{"formula": "orthorhombic Ta3W2N5", "sg": "Amm2, No. 38", "xc": "optB88-vdW", "computed Eg [eV]": 0.00}